DFT results

RPBE on rescaled r2SCAN geometries run on RhAl (space group Pm-3m), S trapped at a vacancy of Al, S next to 8 Rh and 5 Al, including the vacancy's formation, S taken from H2S with release of H2, removed Al referred to the pure element (remark: not checked against measurements) finished: solution energy E_sol excluding zero-point energy = 4.13 eV, energy of dissolution (r2SCAN ZPVE included) = 4.04 eV
PBEsol on r2SCAN geometries run on an extra Ir atom in amorphous GeSe, charge +2, Fermi level at mid-gap, mean over cells' lowest sites (remark: not checked against measurements; a learned potential made the glass; charge or spin leaves the guest in some cells) finished: solution energy referenced to bulk Ir = -0.18 eV, solution energy referenced to the isolated Ir atom = -8.56 eV
PBEsol on r2SCAN geometries run on tantalum disilicide (TaSi₂) (space group P6₂22), Fe incorporated on the Ta sublattice, Δμ_i ≤ 0 and vacancy E_f ≥ 0 as the only bounds on the rich limits, no limits from other compounds (remark: not checked against measurements) finished: dissolution energy of Fe from bulk Fe (Ta-rich) = 1.60 eV, dissolution energy of Fe from bulk Fe (Si-rich) = -0.14 eV
r2SCAN+rVV10 on rescaled r2SCAN geometries run on nickel disilicide (NiSi₂) (space group Fm3̄m), oxygen trapped by the nickel vacancy, O neighboring 2 Si, incl. Ni vacancy formation, μ_O from H₂O with H₂ as product, μ_Ni from pure Ni (remark: not checked against measurements) finished: solution energy E_sol excluding zero-point energy = 2.80 eV, energy of dissolution (r2SCAN ZPVE included) = 2.58 eV
PBEsol on r2SCAN geometries run on La_i in amorphous Ni₅₀Zr₅₀, inserted into the largest voids, then relaxed, average over sites (remark: not checked against measurements; a learned potential made the glass) finished: solution energy referenced to bulk La = 1.03 eV
r2SCAN meta-GGA run on tantalum nitride (TaN) (space group P6̄m2), interstitial Re (remark: not checked against measurements) finished: solution energy of Re relative to bulk Re = 13.96 eV
r2SCAN meta-GGA run on trimolybdenum silicide (Mo₃Si) (space group Pm3̄n), Zr incorporated on the Si sublattice (remark: not checked against measurements) finished: dissolution energy of Zr with elemental bulk Zr and Si as reference states = 2.70 eV
r2SCAN meta-GGA run on ZrSi2 (space group Cmcm), La on Si's site, the lowest of the inequivalent sites, rich limits set by the pure elements or spontaneous vacancies, ignoring other compounds (remark: not checked against measurements) finished: dissolution energy of La from bulk La (Zr-rich) = 2.66 eV, dissolution energy of La from bulk La (Si-rich) = 3.46 eV
r2SCAN meta-GGA run on Ta₄N₃ (tantalum nitride) (space group I4/mmm), interstitial Re, rock-salt (B1) derivative with ordered vacancies (remark: not checked against measurements; the ideal crystal is unstable in this method) finished: solution energy of Re relative to bulk Re = 8.26 eV
RPBE on r2SCAN geometries run on Nb4N3 (space group I4/mmm), interstitial Mo (remark: not checked against measurements) finished: solution energy of Mo relative to bulk Mo = 6.85 eV
optB86b-vdW on r2SCAN geometries run on MoC (space group P-6m2), Y on Mo's site, rich limits set by the pure elements or spontaneous vacancies, ignoring other compounds (remark: not checked against measurements) finished: dissolution energy of Y from bulk Y (Mo-rich) = 3.25 eV, dissolution energy of Y from bulk Y (C-rich) = 2.80 eV
r2SCAN meta-GGA run on iridium monosilicide (IrSi) (space group Pnma), interstitial Na (remark: not checked against measurements; it pushes an atom of Ir off its site) finished: solution energy of Na relative to bulk Na = 3.15 eV
RPBE on r2SCAN geometries run on nickel monosilicide (NiSi) (space group Pnma), Cr incorporated on the Si sublattice (remark: not checked against measurements) finished: dissolution energy of Cr with elemental bulk Cr and Si as reference states = 1.76 eV
PBEsol on r2SCAN geometries run on extra W atom in porous OSG (SiCOH) with CH3:Si = 2:3, q = 0, ensemble mean over amorphous models, lowest-energy site in each (remark: not checked against measurements; the glass is a bond-switching model; this method may prefer other sites) finished: solution energy referenced to bulk W = 5.42 eV, solution energy referenced to the isolated W atom = -3.72 eV
RPBE on r2SCAN geometries run on Zr_i in amorphous ZrB₂, inserted into the largest voids, then relaxed, average over sites (remark: not checked against measurements; a learned potential made the glass; the glass settled further at some sites) finished: solution energy referenced to bulk Zr = 0.57 eV
PBEsol on rescaled r2SCAN geometries run on Hf (space group P63/mmc), interstitial B, most stable site, B next to 6 Hf, B taken from B2H6 with release of H2 (remark: the same calculation in r2SCAN missed its lab check on heats of solution) finished: solution energy E_sol excluding zero-point energy = -0.35 eV, energy of dissolution (r2SCAN ZPVE included) = -0.68 eV